## non-crystalline SnO2, one Kr atom, at one cell's bottleneck, in a ring of 5 Sn and 5 O atoms, centred 1.62 Å from the nearest atom of the undisturbed glass, closest contact Kr to O 2.47 Å
transition-state theory on r2SCAN+rVV10 results
remark: not checked against measurements; a learned potential made the glass; bonds of the glass change; uncertain by an order of magnitude or more; a real film may be far more permeable
log10 of the permeability in mol/(m s Pa) (that cell's, dilute gas, 25 °C): -99.2
log10 of the permeability in mol/(m s Pa) (that cell's, dilute gas, 200 °C): -67.9
log10 of the permeability in mol/(m s Pa) (that cell's, dilute gas, 400 °C): -52.0

## non-crystalline TiSi2O6, one H2O molecule, at one cell's bottleneck, in a ring of 3 Ti, 6 Si and 9 O atoms, centred 2.05 Å from the nearest atom of the undisturbed glass, closest contact H to O 1.85 Å
transition-state theory on r2SCAN+rVV10 results
remark: not checked against measurements; a learned potential made the glass; bonds of the glass change; a lower path may be missing; uncertain by an order of magnitude or more; a real film may be far more permeable
log10 of the permeability in mol/(m s Pa) (that cell's, dilute gas, 200 °C): -18.3
log10 of the permeability in mol/(m s Pa) (that cell's, dilute gas, 400 °C): -17.4
log10 of the permeability in mol/(m s Pa) (that cell's, dilute gas, 900 °C): -16.2

## non-crystalline GeSe2, one NH3 molecule, at one cell's bottleneck, centred 2.56 Å from the nearest atom of the undisturbed glass, closest contact H to Se 2.45 Å
transition-state theory on r2SCAN+rVV10 results
remark: not checked against measurements; a learned potential made the glass; may hold only below about 10^2 Pa; a lower path may be missing; uncertain by an order of magnitude or more; a real film may be far more permeable
log10 of the permeability in mol/(m s Pa) (that cell's, dilute gas, 25 °C): -19.4

## Si30B8O72 glass (a borosilicate with cation ratio B:Si = 4:15), one NH3 molecule
transition-state theory on r2SCAN+rVV10 results
remark: not checked against measurements; the glass is a bond-switching model; uncertain by an order of magnitude or more; a real film may be far more permeable; in some cells a lower path may be missing
log10 of the permeability in mol/(m s Pa) (dilute gas, 200 °C, median over 5 cells): -22.6
log10 of the permeability in mol/(m s Pa) (dilute gas, 400 °C, median over 5 cells): -20.5
log10 of the permeability in mol/(m s Pa) (dilute gas, 900 °C, median over 5 cells): -18.2

## SiOₓ (amorphous, x = 1.5, cell formula Si44O66), one N2 molecule
transition-state theory on r2SCAN on r2SCAN+rVV10 geometries results
remark: not checked against measurements; the glass is a bond-switching model; uncertain by an order of magnitude or more; a real film may be far more permeable; in some cells the top is approximate, as no saddle converged
log10 of the permeability in mol/(m s Pa) (dilute gas, 25 °C, median over 5 cells): -36.6
log10 of the permeability in mol/(m s Pa) (dilute gas, 200 °C, median over 5 cells): -28.8
log10 of the permeability in mol/(m s Pa) (dilute gas, 400 °C, median over 5 cells): -24.7
log10 of the permeability in mol/(m s Pa) (dilute gas, 900 °C, median over 5 cells): -20.6

## non-crystalline LaAlO3, one Ne atom
transition-state theory on rev-vdW-DF2 on r2SCAN+rVV10 geometries results
remark: not checked against measurements; a learned potential made the glass; uncertain by an order of magnitude or more; a real film may be far more permeable; in some cells the top is approximate, as no saddle converged
log10 of the permeability in mol/(m s Pa) (dilute gas, 25 °C, median over 5 cells): -47.4
log10 of the permeability in mol/(m s Pa) (dilute gas, 200 °C, median over 5 cells): -35.1
log10 of the permeability in mol/(m s Pa) (dilute gas, 400 °C, median over 5 cells): -28.8

## non-crystalline As2Se3, one CH4 molecule
transition-state theory on r2SCAN on r2SCAN+rVV10 geometries results
remark: not checked against measurements; a learned potential made the glass; uncertain by an order of magnitude or more; a real film may be far more permeable; in some cells one of the path's saddles is unconfirmed, so the barrier may be too low, or a lower path may be missing
log10 of the permeability in mol/(m s Pa) (dilute gas, 25 °C, median over 5 cells): -39.2
log10 of the permeability in mol/(m s Pa) (dilute gas, 200 °C, median over 5 cells): -30.1
log10 of the permeability in mol/(m s Pa) (dilute gas, 400 °C, median over 5 cells): -25.4

## amorphous MgAl2O4, one H2 molecule, at one cell's bottleneck, in a ring of 3 Al, 1 Mg and 4 O atoms, centred 1.68 Å from the nearest atom of the undisturbed glass, closest contact H to Al 1.89 Å
transition-state theory on r2SCAN+rVV10 results
remark: not checked against measurements; a learned potential made the glass; uncertain by an order of magnitude or more; a real film may be far more permeable
log10 of the permeability in mol/(m s Pa) (that cell's, dilute gas, 25 °C): -49.8
log10 of the permeability in mol/(m s Pa) (that cell's, dilute gas, 200 °C): -36.4
log10 of the permeability in mol/(m s Pa) (that cell's, dilute gas, 400 °C): -29.7